First-principles data

[HISS] Ca2LaRuO6 (Pc), Na at the Ca position (Na_Ca) (6-fold site), 1/8 substitution (remark: not the ground state; doubtful): calculated largest energy gap near the Fermi level = 1.696 eV
[DFT-HSE06] ScCuSe2 (P3m1): calculated largest energy gap near the Fermi level = 1.586 eV, calculated energy gap between occupied and unoccupied states = 1.586 eV
[DFT-HSE06] Zr3Se4, (001) slab, approx. thickness 12 Å, Te instead of the outermost Se: calculated band gap = 0.00 eV
[CAM-B3LYP] Sr2OI2 (Ibam): calculated largest energy gap near the Fermi level = 7.219 eV, calculated energy gap between occupied and unoccupied states = 7.219 eV
[DFT-HSE06] Cs2AuCuSe2 (C2/m), (010) surface, 10.8 Å film: average nearest-neighbor distance = 2.710 Å, distance between the top and bottom atomic planes of the slab = 8.869 Å, minimum distance between any two atoms = 2.285 Å
[r2SCAN+SOC] LaIr2GeSi (I4mm), (100) slab, 12.4 Å thick layer: mean density of states in a window of roughly ±0.2 eV centred on EF = 0.400 states/eV per atom
[MGGAC] Sc3Co2Zn (P4/mmm), (101) surface, 5.9 Å film: mean density of states in a window of roughly ±0.2 eV centred on EF = 0.460 states/eV per atom, spin polarisation near the Fermi level = 1.57 %, largest single-site spin moment (m_max) = 1.357 Bohr magnetons
[r2SCAN+rVV10] IrCoNi2Al4 (R-3m), neutral missing Ir atom (v_Ir), supercell size: 32 atoms, reference: pure elements: E_f = 1.67 eV
[MACE-MPA-0 (machine-learned potential)] CoAg (P-3m1): lowest zone-centre optic mode frequency (negative when imaginary) = 43.78 cm-1
[PBEsol+SOC] rocksalt neptunium monosulfide, (110) slab, 9.6 Å thick layer: mean density of states in a window of roughly ±0.2 eV centred on EF = 2.787 states/eV per atom, largest single-site spin moment (m_max) = 3.611 Bohr magnetons, largest magnitude of the atomic orbital moment μL = 3.549 Bohr magnetons
[HSE06+D3(BJ)] hafnium tritelluride (P21/m), S at the Te position (S_Te) (site 1 of 3), 1/24 substitution: mean density of states in a window of roughly ±0.4 eV centred on EF = 0.200 states/eV per atom
[DFT-r2SCAN] ordered In0.4Al0.6P0.2Sb0.8 (Imm2), neutral missing Al atom (v_Al) (site 2 of 3), supercell size: 50 atoms, reference: pure elements: E_f = 3.20 eV
[DFT-PBEsol] PdAu4In, (100) slab, roughly 9 angstroms thick, using the ordered phase's crystallographic axes, outermost gold atoms replaced by nickel: total magnetic moment per atom = 0.02 μ_B/atom
[DFT-r2SCAN] PtTe (P42/mmc), (101) slab, 6.8 Å thick layer: calculated band gap = 0.00 eV [lab value: bulk PtTe (orthorhombic): band gap 0 eV (a metal, no gap)]
[rVV10] Mn2GeI6 (P-31m) (remark: not the ground state): ΔEf = -0.72 eV/atom
[rMS-RPBEl] CoCrAs2 (Pmn21), (100) surface, 3.5 Å film: mean density of states in a window of roughly ±0.4 eV centred on EF = 0.583 states/eV per atom, spin polarisation near the Fermi level = -16.76 %, largest single-site spin moment (m_max) = 2.919 Bohr magnetons